| Formula | Case | Theory | Bader charge on the reacting Cu atom in the transition state [e] | Bader charge on the reacting O atom in the transition state [e] | Bader charge on the reacting Hf atom in the transition state [e] | Bader charge on the reacting N atom in the transition state [e] |
|---|---|---|---|---|---|---|
| bare Cu(111) | reaction [C4H7O2]* + Hf(NMe2)4 → NMe2* + [C4H7O2]Hf(NMe2)3* (Hf(NMe2)4 = tetrakis(dimethylamido)hafnium) at a full inhibitor layer of butanoic acid (bound by nPrCOOH → C4H7O2* + ½ H2; 6.1 per nm²), less one molecule per cell,, 1.48 nm² cell | r2SCAN+rVV10 | 0.31 | -1.31 | 2.46 | -1.11 |